First-principles data

Calculations on rhombohedral VMo2TaC4 (space group R3m, #160) (-4.5% (10-10) biaxial strain, out-of-plane dimension fixed) with GGA-PBE yield an average DOS within approximately ±0.2 eV of the Fermi level of 0.481 states/eV per atom, an energy difference ΔE with respect to the unstrained lattice of 110.9 meV/atom and a mean in-plane normal stress in the tension-positive convention of -42.67 GPa. With PET-OMat-S (machine-learned potential), we obtain for hexagonal NbMo3N4 (space group P-6m2, #187) a G_Hill of 213.1 GPa, a Young's modulus (Voigt–Reuss–Hill average) of 530.1 GPa, an elastic stiffness coefficient c11 of 578.3 GPa, an elastic stiffness coefficient c12 of 213.7 GPa, an elastic stiffness coefficient c13 of 197.5 GPa and an elastic stiffness coefficient c33 of 741.5 GPa. With GGA-PBEsol, we obtain for orthorhombic Na4Mn4PAs3 (space group Pmm2, #25) (ferromagnetic order) a magnetization M of 0.52 μ_B/atom. Calculations on a sheet of Al2TeSe with DFT-LDA yield a computed band gap of 1.83 eV. With GGA-PBEsol, we obtain for tetragonal Ti3NbCo8 (space group P-4m2, #115) (+2% uniaxial deformation along [110]) an average DOS within approximately ±0.4 eV of the Fermi level of 1.441 states/eV per atom, an energy difference ΔE with respect to the unstrained lattice of 3.645 meV/atom and a stress along the uniaxial loading direction (positive for tension) of 5.135 GPa. Calculations on a 2D form of Sn2GeTe6 with GGA-PBE yield a mean NN distance of 2.870 angstrom, a thickness t measured between outermost atomic centres of 3.555 angstrom, a unit cell dimension a of 6.962 angstrom and a Te-site bond length averaged over the 3 nearest neighbours of 2.924 angstrom. Calculations on tetragonal BaSrHf2O6 (space group P4/mmm, #123) (-0.8% isotropic strain within the (110) plane) with GGA-PBEsol yield a CBM effective mass of 0.45 m₀. With DFT-LDA, we obtain for In6N3P2As (space group P3m1) (remark: doubtful: it includes the strain energy of another functional's geometry) a ΔH_f of 0.00 eV per atom.